DFT results

1. c-CeO2(100) (fluorite, Fm-3m, free-standing slab, 6 cation layers), with 2 H2O taken up on each face per 29 Å² cell: HSE06 on r2SCAN+rVV10 geometries (remark: not checked against measurements) energy relative to the bulk cubic (fluorite, Fm-3m) phase and free H2O at 0 K 10.5 meV per cation